First-principles data

| Crystal | Symmetry | Case | Functional | Result |
|---|---|---|---|---|
| CaMgGa₂Al | I4̄m2 | - | MACE-MPA-0 (machine-learned potential) | volume 21.4 Å³ per atom |
| Ba₂TaSnO₆ | P4/mmm | at 8 GPa | r2SCAN-L | density of states within about 0.2 eV of the Fermi level 0.248 states/eV per atom |
| InGaZnO₄ | R3m | +1% biaxial strain in the (0001) plane | vdW-DF-C09 | volume 12.0 Å³ per atom |
| GeCu₂O₄ | Fddd | - | DFT (r2SCAN) | magnetic moment 0.00 μB per atom |